DFT results

At the MACE-MPA-0 (machine-learned potential) level, rhombohedral MgPb3SnS5 (R3m) shows an elastic constant C44 of 35.70 GPa, a Poisson's ratio (Hill average) of 0.310, a longitudinal speed of sound in a polycrystal of 3.679 km/s, a transverse speed of sound in a polycrystal of 1.931 km/s and an elastic Debye temperature of 220.4 K.
At the rev-vdW-DF2 level, orthorhombic Al3Ga4N4P3 (Imm2) shows a volume of 14.8 Å³/atom.